Simulation summary

Sr2IrPd3Ga4 in P-4m2 by DFT-r2SCAN → Ir–Ga nearest-neighbor distance 2.51 angstrom, Pd–Ga nearest-neighbor distance 2.51 angstrom, Sr–Ga nearest-neighbor distance 3.33 angstrom
Cu7 Mn11 O24 in C2/m by r²SCAN+U → Mn–O nearest-neighbor distance 1.91 angstrom, Cu–O nearest-neighbor distance 1.96 angstrom
Ge2 O6 Rb2 Zn1 in C222₁ by DFT-r2SCAN → Ge–O nearest-neighbor distance 1.73 angstrom, Zn–O nearest-neighbor distance 1.95 angstrom, Rb–O nearest-neighbor distance 2.87 angstrom
YScB4 in P6/mmm by DFT-r2SCAN → B–B nearest-neighbor distance 1.86 angstrom, Sc–B nearest-neighbor distance 2.54 angstrom, Y–B nearest-neighbor distance 2.71 angstrom
Al1 F5 Li2 in Cmcm by DFT-r2SCAN → Al–F nearest-neighbor distance 1.77 angstrom, Li–F nearest-neighbor distance 1.87 angstrom
Ni3Cu2Zn4 in C2/m by DFT-r2SCAN → Ni–Zn nearest-neighbor distance 2.45 angstrom, Cu–Zn nearest-neighbor distance 2.50 angstrom
Ca1 Ni9 Zr2 in R3̄m by DFT-r2SCAN → Ni–Ni nearest-neighbor distance 2.40 angstrom, Zr–Ni nearest-neighbor distance 2.75 angstrom, Ca–Ni nearest-neighbor distance 2.81 angstrom
Pd2Zn13 in C2/m by DFT-r2SCAN → Zn–Zn nearest-neighbor distance 2.54 angstrom, Pd–Zn nearest-neighbor distance 2.63 angstrom
Rh1 Sn4 in I4₁/acd by DFT-r2SCAN → Rh–Sn nearest-neighbor distance 2.75 angstrom
Co2 Ir2 Ru1 in C2/m by DFT-r2SCAN → Co–Co nearest-neighbor distance 2.53 angstrom, Ir–Ir nearest-neighbor distance 2.56 angstrom, Co–Ru nearest-neighbor distance 2.57 angstrom
CsCF5 in Amm2 by DFT-r2SCAN → C–F nearest-neighbor distance 1.32 angstrom, Cs–F nearest-neighbor distance 2.77 angstrom
Rh6 Se8 Sr1 in R3̄ by DFT-r2SCAN → Rh–Se nearest-neighbor distance 2.42 angstrom, Sr–Se nearest-neighbor distance 2.98 angstrom
Bi1 Cl1 F3 Rb1 in C2/m by DFT-r2SCAN → Bi–F nearest-neighbor distance 2.11 angstrom, Rb–F nearest-neighbor distance 2.78 angstrom, Bi–Cl nearest-neighbor distance 2.89 angstrom
Co1 In4 Y1 in Cmcm by DFT-r2SCAN → Co–In nearest-neighbor distance 2.57 angstrom, In–In nearest-neighbor distance 2.94 angstrom, Y–In nearest-neighbor distance 3.23 angstrom
C₄H₁₀N₃O₅P in P1̄ by r²SCAN+rVV10 → H–O nearest-neighbor distance 0.98 angstrom, H–N nearest-neighbor distance 1.02 angstrom, C–H nearest-neighbor distance 1.08 angstrom, C–N nearest-neighbor distance 1.32 angstrom, P–O nearest-neighbor distance 1.51 angstrom
Cu6 La2 Sr1 in P6/mmm by DFT-r2SCAN → Cu–Cu nearest-neighbor distance 2.44 angstrom, La–Cu nearest-neighbor distance 3.17 angstrom, Sr–Cu nearest-neighbor distance 3.18 angstrom
C₁₄H₁₀F₂N₂O₂ in P2₁/c by r²SCAN+rVV10 → H–N nearest-neighbor distance 1.02 angstrom, C–H nearest-neighbor distance 1.08 angstrom, C–O nearest-neighbor distance 1.24 angstrom, C–F nearest-neighbor distance 1.35 angstrom, C–C nearest-neighbor distance 1.38 angstrom
FrSrAt3 in Cmcm by r²SCAN+rVV10 → Sr–At nearest-neighbor distance 3.33 angstrom, Fr–At nearest-neighbor distance 4.01 angstrom
B2 Ir3 Sc1 in P6/mmm by DFT-r2SCAN → Ir–B nearest-neighbor distance 2.16 angstrom, Sc–Sc nearest-neighbor distance 2.90 angstrom
Ga2 Gd3 Ni6 in Im3̄m by DFT-r2SCAN → Ni–Ga nearest-neighbor distance 2.46 angstrom, Gd–Ni nearest-neighbor distance 2.77 angstrom
Li2Ba2PuO6 in R-3m by r²SCAN+U → Li–O nearest-neighbor distance 1.80 angstrom, Pu–O nearest-neighbor distance 2.06 angstrom, Ba–O nearest-neighbor distance 2.85 angstrom
BeTe in P42/mnm by DFT-r2SCAN → Be–Te nearest-neighbor distance 2.43 angstrom
C1 Er1 N2 O2 Tm1 in P3m1 by DFT-r2SCAN → C–N nearest-neighbor distance 1.23 angstrom, Tm–O nearest-neighbor distance 2.18 angstrom, Er–O nearest-neighbor distance 2.19 angstrom
Al1 Ir1 Mn1 Pd1 in I4̄m2 by DFT-r2SCAN → Ir–Al nearest-neighbor distance 2.64 angstrom, Mn–Ir nearest-neighbor distance 2.64 angstrom, Mn–Pd nearest-neighbor distance 2.64 angstrom